| crystal | symmetry | theory | calculated bandgap of the PV cell absorber [eV] |
|---|---|---|---|
| ZnAl4As4Se | R3m | HSE06, with r2SCAN's spin-orbit correction | 2.04 |